First-principles data

Zr₂NbSnS₆Te₂ (#8) by rev-vdW-DF2 -> density of states within about 0.4 eV of the Fermi level 0.299 states/eV per atom, energy of mixing from ZrSnS3Te and ZrNbS3Te in the P3m1 structure -2.759 meV/atom
V-phase Sc₂AlSi₂, substitutional Ge impurity at the Al site (Ge_{Al}), site fraction 1/6 by PET-MAD-S 1.6 (machine-learned potential) -> substitution energy 0.7 eV